{"compound": "Ba₃SrN₄Cl₂", "space_group": "P1", "method": "hybrid DFT (HSE06)", "energy of mixing from Sr2N2Cl and Ba2N2Cl in the C2/c structure [meV/atom]": 7.108}
{"compound": "C₃Si₅", "space_group": "I-42m", "method": "DFT (PBEsol)", "highest zone-centre vibration of the computed cell [cm⁻¹]": 733.4}
{"compound": "BeCdSn₂P₄", "space_group": "I-4", "method": "DFT (PBEsol)", "formation energy [eV per atom]": -0.14}
{"compound": "C2A (Ca₂Al₂O₅)", "space_group": "Ima2", "method": "DFT (PBEsol)", "volume [Å³ per atom]": 11.2}